{"formula": "LiScSeTe", "sg": "P3m1", "xc": "r²SCAN", "orientationally averaged effective hole mass (harmonic average) [m0]": 0.330}
{"formula": "Ca3Al2O6", "sg": "I4/mmm", "xc": "PBEsol", "orientationally averaged effective hole mass (harmonic average) [m0]": 1.011, "polycrystalline shear modulus in the Voigt-Reuss-Hill approximation [GPa]": 74.94, "aggregate Young's modulus Y (VRH) [GPa]": 191.6, "elastic constant C11 [GPa]": 221.3, "elastic constant C12 [GPa]": 167.8, "measured": "Ca3Al2O6 (Pa-3): Young's modulus = 145 GPa"}
{"formula": "BrClIRh", "sg": "C2, no. 5", "xc": "SCAN+rVV10", "remark": "doubtful", "orientationally averaged effective hole mass (harmonic average) [m0]": 2.701}
{"formula": "GaLaO2S", "sg": "P4mm, no. 99", "xc": "r²SCAN+rVV10", "remark": "doubtful", "orientationally averaged effective hole mass (harmonic average) [m0]": 0.747}